Crystal; Symmetry; experiment; Method; Minimum direct band gap (evGW0) [eV]
CsCaBi; P4/nmm; -; evGW0 from PBE; 2.11
rhombohedral KYS2; R-3m, No. 166; -; evGW0 from r2SCAN; 5.16
ScAlO3 perovskite; Pnma, No. 62; -; evGW0 from r2SCAN; 8.33
rock-salt BaS; Fm-3m; smallest direct gap = 3.94 eV (NaCl structure, 2 K, at X); evGW0 from PBE; 4.12